{"compound": "CaPdAlSi2", "space_group": "I-4m2", "system": "neutral Vac_Si, 45-atom cell, from the pure elements", "method": "r2SCAN+SOC", "remark": "doubtful: it includes the strain energy of another functional's geometry", "formation enthalpy [eV]": 1.26}
{"compound": "Ba3AuGa", "space_group": "Fmmm", "system": "neutral Vac_Ga, 30-atom cell, from the pure elements", "method": "r²SCAN", "formation enthalpy [eV]": 1.86}
{"compound": "CaRuPd2Ga4", "space_group": "R-3m", "system": "neutral Ga-on-Pd antisite, 32-atom cell, from the pure elements", "method": "rev-vdW-DF2", "remark": "doubtful: it includes the strain energy of another functional's geometry", "formation enthalpy [eV]": 0.85}
{"compound": "InGa2TeSe2", "space_group": "P1", "system": "neutral Vac_In (next to 1 Ga and 3 Se), 36-atom cell, from the pure elements", "method": "r2SCAN+rVV10", "formation enthalpy [eV]": 2.87}
{"compound": "Bi3Te2Se", "space_group": "P-3m1", "system": "neutral Vac_Te (site 2 of 2), 36-atom cell, from the pure elements", "method": "PET-OMat-S (machine-learned potential)", "remark": "doubtful: it includes the strain energy of another functional's geometry", "formation enthalpy [eV]": 1.46}
{"compound": "PbCdSn2Se4", "space_group": "P2/m", "system": "neutral Cd_Sn (site 2 of 2), 32-atom cell, from the pure elements", "method": "WC", "remark": "doubtful: it includes the strain energy of another functional's geometry", "formation enthalpy [eV]": 0.02}
{"compound": "Hf4InC2As", "space_group": "P-6m2", "system": "neutral C-on-As antisite, 32-atom cell, from the pure elements", "method": "r2SCAN+SOC", "remark": "doubtful: it includes the strain energy of another functional's geometry", "formation enthalpy [eV]": 2.80}
{"compound": "Fe4PtNi3", "space_group": "P4/mmm", "system": "neutral Vac_Ni (site 2 of 3), 32-atom cell, from the pure elements", "method": "r²SCAN", "formation enthalpy [eV]": 1.64}
{"compound": "CdHg3S2Te2", "space_group": "R3m", "system": "neutral Vac_Cd, 32-atom cell, from the pure elements", "method": "BLYP", "remark": "doubtful: it includes the strain energy of another functional's geometry", "formation enthalpy [eV]": 0.83}
{"compound": "Y2Pt2In3", "space_group": "C2/m", "system": "neutral Vac_Pt, 28-atom cell, from the pure elements", "method": "GGA-PBEsol", "formation enthalpy [eV]": 2.17}
{"compound": "Fe2Te3Se", "space_group": "Pm", "system": "neutral Se_Te (site 2 of 3), 24-atom cell, from the pure elements", "method": "PET-OMat-S (machine-learned potential)", "formation enthalpy [eV]": -0.19}
{"compound": "TiFe4In", "space_group": "F-43m", "system": "neutral Ti-on-In antisite, 24-atom cell, from the pure elements", "method": "LDA", "remark": "doubtful: it includes the strain energy of another functional's geometry", "formation enthalpy [eV]": -0.47}